{"formula": "Hf3ZrCN3", "sg": "Pm-3m", "xc": "r2SCAN", "formation enthalpy [eV per atom]": -1.74}
{"formula": "AcPaMo2O8", "sg": "I-4", "xc": "r2SCAN+U", "formation enthalpy [eV per atom]": -2.88}
{"formula": "C7H5ClN4", "sg": "P-1", "xc": "r2SCAN+rVV10", "formation enthalpy [eV per atom]": 0.11}
{"formula": "RbPb2PuCl8", "sg": "Pmmm", "xc": "r2SCAN+rVV10", "formation enthalpy [eV per atom]": -1.92}
{"formula": "Ca2CuIn8", "sg": "P4/mmm", "xc": "r2SCAN", "formation enthalpy [eV per atom]": -0.32}
{"formula": "Rb2Na2CeS4", "sg": "C2/m", "xc": "r2SCAN+rVV10", "formation enthalpy [eV per atom]": -1.58}
{"formula": "LiTlSn2I6", "sg": "R3", "xc": "r2SCAN+rVV10", "formation enthalpy [eV per atom]": -0.69}
{"formula": "Nb4W4Mo3", "sg": "C2/m", "xc": "r2SCAN", "formation enthalpy [eV per atom]": -0.07}
{"formula": "CsNaSe3", "sg": "Cmc2_1", "xc": "r2SCAN+rVV10", "formation enthalpy [eV per atom]": -0.89}
{"formula": "Pd7InSb2", "sg": "I4/mmm", "xc": "r2SCAN", "formation enthalpy [eV per atom]": -0.46}
{"formula": "CaY2Ni", "sg": "P4/mmm", "xc": "r2SCAN", "formation enthalpy [eV per atom]": -0.11}
{"formula": "Zr4SiC2P", "sg": "P-6m2", "xc": "r2SCAN", "formation enthalpy [eV per atom]": -1.04}
{"formula": "Ba3LaPu2O9", "sg": "C2/m", "xc": "r2SCAN", "formation enthalpy [eV per atom]": -3.26}
{"formula": "Cs3CeY2Te6", "sg": "C2/m", "xc": "r2SCAN+rVV10", "formation enthalpy [eV per atom]": -1.67}
{"formula": "La3InAl2", "sg": "P-3m1", "xc": "r2SCAN", "formation enthalpy [eV per atom]": -0.46}
{"formula": "Tl2CaPbO6", "sg": "R3", "xc": "r2SCAN", "formation enthalpy [eV per atom]": -1.35}
{"formula": "La7Rh4Pt", "sg": "Cm", "xc": "r2SCAN", "formation enthalpy [eV per atom]": -0.77}
{"formula": "C10H5ClO3", "sg": "P-1", "xc": "r2SCAN+rVV10", "formation enthalpy [eV per atom]": -0.22}
{"formula": "YZrZn2", "sg": "P4/mmm", "xc": "r2SCAN", "formation enthalpy [eV per atom]": -0.32}
{"formula": "Na14Mg2O9", "sg": "P-3", "xc": "r2SCAN", "formation enthalpy [eV per atom]": -1.61}
{"formula": "Sr3AgIn3", "sg": "C2/m", "xc": "r2SCAN", "formation enthalpy [eV per atom]": -0.48}
{"formula": "Mg4Rh5Sn", "sg": "P4/mmm", "xc": "r2SCAN", "formation enthalpy [eV per atom]": -0.52}
{"formula": "La2YAu", "sg": "Imm2", "xc": "r2SCAN", "formation enthalpy [eV per atom]": -0.40}
{"formula": "Na2Cm(CO3)(PO4)", "sg": "P2_1/m", "xc": "r2SCAN", "formation enthalpy [eV per atom]": -2.47}